Ge-doped Σ13 (431)[-111] symmetric tilt grain boundary in bcc Mo, 1 solute atom per 1.01 nm²; r2SCAN (remark: not checked against measurements); solute segregation energy at the fracture surface, lowest-energy site of both surfaces, relative to a substitutional site in bulk Mo (negative means attraction to the surface): -2.09 eV